Calculated properties

At the HISS level, near-interfacial N_i defect in an a-HfO2/a-InGaZn4O7 stack (0.6 Å into the amorphous HfO2 from interface 2, bonded to 3 O at charge +5, bonded to 1 Hf + 1 In + 1 O + 1 Zn at charge -1) (remark: one site in one model; a metastable level in HSE06; includes a wider rearrangement of the stack; its depth differs with its charge; the same calculation in HSE06 missed its lab check) shows a Fermi level above the amorphous InGaZn4O7 VBM at which charge states +2 and +1 have equal formation energy of 3.03 eV.